crystal; symmetry; case; experiment; functional; computed band gap [eV]
titanium dioxide(B); C2/m; (100) facet, 11.7 Å film; TiO2 (TiO2 (B), C2/m): band gap 3.0 eV (n-type); HSEsol; 4.40